DFT results

Compound & Space group & Case & Theory & V/N [Å³ per atom] \\
\hline
L11 NiCu & No. 166 & 1.5 GPa & DFT (PBEsol) & 11 \\